DFT results

* gallium aluminum nitride Ga5AlN6 (Cmmm), (001) biaxial strain, ε = +1%: optB88-vdW computed smallest direct gap 1.144 eV
* ordered CaSe0.25Te0.75 (Cmmm), +1.5% [010] uniaxial strain: DFT-r2SCAN computed smallest direct gap 1.970 eV
* Ca2PCl (R-3m): optB88-vdW computed smallest direct gap 1.728 eV
* K4HCl2Br (P2/m): vdW-DF-cx computed smallest direct gap 4.222 eV